Calculated properties

## cassiterite (SnO2), iridium at the tin position
r²SCAN results
d_NN(Ir–O) at q = 0: 1.99 Å
magnitude of the Ir displacement from its lattice site for defect charge 0: 0.01 Å

## Ga1 In1 O4 Zn1 [R3m, rhombohedral], iridium at the gallium position
r²SCAN results
d_NN(Ir–O) at q = +3: 1.88 Å
magnitude of the Ir displacement from its lattice site for defect charge +3: 0.12 Å
d_NN(Ir–O) at q = +2: 1.93 Å
magnitude of the Ir displacement from its lattice site for defect charge +2: 0.01 Å
d_NN(Ir–O) at q = +1: 1.93 Å
magnitude of the Ir displacement from its lattice site for defect charge +1: 0.14 Å